Calculated properties

Within r2SCAN+rVV10, the etch step (*Ge)2(*GeBr)GeBr + HCl(g) → (*Ge)2GeBrCl + *GeHBr (HCl breaking the Ge-Ge dimer bond) on Ge(100)-(2×1):Br with one Br per dimer atom (A_cell = 1.28 nm²) is found to have a length of the new Ge-Cl bond in the product of 2.16 Å and a length of the new Ge-H bond in the product of 1.56 Å.